FeNiCdZn in Pmm2, -1.2% biaxial strain in the (001) plane by PBE => volume 14.3 Å^3/atom
In4C2Ge in R3m, at 2 GPa by rev-vdW-DF2 => density of electronic states g(E) within roughly 0.2 eV on either side of the Fermi level 0.336 states/eV per atom
CaY in Pm-3m by r²SCAN => volume 36.3 Å^3/atom
ordered Ge0.8125Sn0.1875 in Cm by PBEsol => crystallographic density D_x 5.411 g cm⁻³, average nearest-neighbor distance 2.491 Å, lattice parameter along the a axis 13.56 Å, b-axis lattice constant 8.229 Å, c-axis lattice parameter 9.854 Å, β (conventional cell) 133.5 degrees